First-principles data

GFN1-xTB (tight binding) run on 3C-SiC (F-43m), +2.4% uniaxial strain along [110] finished: reciprocal of the direction-averaged inverse hole effective mass = 0.733 m_0, strain energy per atom = 6.912 meV per atom, uniaxial tensile stress (negative in compression) = 8.132 GPa; vs observed: unstrained SiC (3C, F-43m): hole mass = 0.45 m_e
DFT-LDA run on AlB2N3 (I-4m2), +1% biaxial strain in the (100) plane, other dimensions held (remark: doubtful) finished: reciprocal of the direction-averaged inverse hole effective mass = 0.809 m_0
GGA-PBE run on ScB3N4 (P-43m) finished: reciprocal of the direction-averaged inverse hole effective mass = 1.682 m_0
WC run on Ga2AlPAs2 (I-4m2) finished: reciprocal of the direction-averaged inverse hole effective mass = 0.167 m_0